First-principles data

Calculations on an unsupported (-111) nanosheet comprising 6 cationic layers of m-HfO2 (P21/c) (dysprosium doping in the second cation plane, 2 Dy in place of Hf plus 1 O vacancy per 44 Å², bare surfaces) with LDA on r²SCAN+rVV10 geometries (remark: not checked against measurements; includes a move of the O vacancy to the surface) yield a Dy solution energy with bixbyite Dy2O3 as the Dy source and monoclinic HfO2 as the sink of 0.124 eV per Dy and a change in the vacuum level difference across the slab relative to the undoped slab (surface closer to the dopants minus surface farther away) of -0.38 eV.